DFT results

Formula  Case  Theory  Remark  Result
SiO₂ on Si₀.₅Ge₀.₅(001) pseudomorphic to Si  Si dangling bond (backed by two Si and one Ge, a centre of the Pb family) near the interface, 0.9 Å into the Si0.5Ge0.5 from interface 1, total charge 0, reaction: Si• + HCl → Si-Cl + H  r²SCAN  one path at one site in one model; a route with other bond changes is lower; the released atom ends up bonded, not free; the products have a lower arrangement; not checked against measurements  E_a,rev 1.00 eV
Ti_Rh substitutional defect at the coincidence interface between RhAl(110) and O-terminated SiO₂(0001) (α-quartz)  1 solute per 1.25 nm², 10:6 surface unit cell match, twist angle 0°, SiO₂ strain 0.9% and -1.1%  RPBE  not checked against measurements; an idealized interface, with no sites tried inside the SiO2; the partner has distorted  ΔE_seg for the lowest-energy segregation site, bulk RhAl substitutional reference (negative = attractive) -4.43 eV
inward diffusion of P at the stepped Ir(211) surface  1.4 P atoms/nm², from its most stable site on the surface to that up to 2.15 Å deep  r2SCAN+rVV10 + harmonic transition-state theory on rescaled rev-vdW-DF2 geometries and vibrations  not checked against measurements; the saddle leads to a state with a displaced host atom  log₁₀ k (T = 200 °C, k in s⁻¹) -18.0; log₁₀ k (T = 300 °C, k in s⁻¹) -12.6; log₁₀ k (T = 400 °C, k in s⁻¹) -8.9
gas-phase dissociation NbCl5(SMe2)⁺ (in loosely held pieces) → NbCl4(SMe2)⁺ + Cl  -  ωB97M-V//ωB97X-D3(BJ)  not checked against measurements; DFT may falsely share the charge between the ion's pieces  E_diss at 0 K 1.30 eV